{"formula": "SiGeOx glass (Si:Ge = 92:8)", "xc": "r2SCAN+rVV10", "remark": "a learned potential made the glass; the cells have voids; this method failed its lab check; its conductivities tend to be low", "Allen-Feldman thermal conductivity at 100 K [W/(m K)]": 0.446, "Allen-Feldman thermal conductivity at 150 K [W/(m K)]": 0.617, "Allen-Feldman thermal conductivity at 200 K [W/(m K)]": 0.734, "Allen-Feldman thermal conductivity at 250 K [W/(m K)]": 0.819, "Allen-Feldman thermal conductivity at 400 K [W/(m K)]": 0.970, "Allen-Feldman thermal conductivity at 500 K [W/(m K)]": 1.03}
{"formula": "S0.5Sb0.31Se0.12Ge0.07 glass", "xc": "r2SCAN+rVV10", "remark": "a learned potential made the glass; this method failed its lab check; its conductivities tend to be low", "Allen-Feldman thermal conductivity at 100 K [W/(m K)]": 0.144, "Allen-Feldman thermal conductivity at 150 K [W/(m K)]": 0.159, "Allen-Feldman thermal conductivity at 200 K [W/(m K)]": 0.167, "Allen-Feldman thermal conductivity at 250 K [W/(m K)]": 0.171, "Allen-Feldman thermal conductivity at 400 K [W/(m K)]": 0.176, "Allen-Feldman thermal conductivity at 500 K [W/(m K)]": 0.178}
{"formula": "B0.62N0.29C0.09 glass (mass density 3.236 g cm⁻³)", "xc": "r2SCAN+rVV10", "remark": "a learned potential made the glass; the glass is under strong stress; this method failed its lab check; its conductivities tend to be low", "Allen-Feldman thermal conductivity at 100 K [W/(m K)]": 0.510, "Allen-Feldman thermal conductivity at 150 K [W/(m K)]": 1.01, "Allen-Feldman thermal conductivity at 200 K [W/(m K)]": 1.52, "Allen-Feldman thermal conductivity at 250 K [W/(m K)]": 1.97, "Allen-Feldman thermal conductivity at 400 K [W/(m K)]": 2.91, "Allen-Feldman thermal conductivity at 500 K [W/(m K)]": 3.27}
{"formula": "Sn0.45In0.35Zr0.14Ge0.06O1.82 glass", "xc": "r2SCAN+rVV10", "remark": "a learned potential made the glass; this method failed its lab check; its conductivities tend to be low", "Allen-Feldman thermal conductivity at 100 K [W/(m K)]": 0.444, "Allen-Feldman thermal conductivity at 150 K [W/(m K)]": 0.596, "Allen-Feldman thermal conductivity at 200 K [W/(m K)]": 0.702, "Allen-Feldman thermal conductivity at 250 K [W/(m K)]": 0.776, "Allen-Feldman thermal conductivity at 400 K [W/(m K)]": 0.892, "Allen-Feldman thermal conductivity at 500 K [W/(m K)]": 0.927}
{"formula": "amorphous As23Te41Se36", "xc": "r2SCAN+rVV10", "remark": "a learned potential made the glass; this method failed its lab check; its conductivities tend to be low", "Allen-Feldman thermal conductivity at 600 K [W/(m K)]": 0.135}
{"formula": "amorphous Zr94Hf6 oxide", "xc": "r2SCAN+rVV10", "remark": "a learned potential made the glass; this method failed its lab check; its conductivities tend to be low", "Allen-Feldman thermal conductivity at 600 K [W/(m K)]": 1.22}
{"formula": "HfSiOx glass (Hf:Si = 66:34)", "xc": "r2SCAN+rVV10", "remark": "a learned potential made the glass; this method failed its lab check; its conductivities tend to be low", "Allen-Feldman thermal conductivity at 600 K [W/(m K)]": 0.782}
{"formula": "amorphous As5Te78S11Se6", "xc": "r2SCAN+rVV10", "remark": "a learned potential made the glass; this method failed its lab check; its conductivities tend to be low", "Allen-Feldman thermal conductivity at 100 K [W/(m K)]": 0.134, "Allen-Feldman thermal conductivity at 150 K [W/(m K)]": 0.138, "Allen-Feldman thermal conductivity at 200 K [W/(m K)]": 0.140, "Allen-Feldman thermal conductivity at 250 K [W/(m K)]": 0.141, "Allen-Feldman thermal conductivity at 400 K [W/(m K)]": 0.142, "Allen-Feldman thermal conductivity at 500 K [W/(m K)]": 0.142}